Computed values

crystal	space group	method	remark	formation energy per atom [eV per atom]	experiment
Zr3Ru2Cu	Cmmm	PET-OMat-S (machine-learned potential)	-	-0.5	-
TaCs2Cl4I2	I4/mmm	PET-MAD-S 1.6 (machine-learned potential)	-	-1.7	-
Al2NP	Pmn2_1	PET-OMAD-S (machine-learned potential)	-	-0.8	-
C14H12N2S4	P-1	r2SCAN+D3(BJ)	-	0.0	-
VCl3 (vanadium chloride)	C2/m	r2SCAN+D3(BJ)	-	-1.7	VCl3 (R-3): formation enthalpy = -580.7 kJ/mol, or -1.505 eV/atom (298 K)
TaW2Ga	Ama2	DFT (PBEsol)	-	-0.1	-
Al2Ti5CN2	R-3m	rMS-RPBEl	doubtful: it includes the strain energy of another functional's geometry	-1.1	-
Ag2LaSbO2Se2	P4mm	DFT (PBEsol)	-	-1.3	-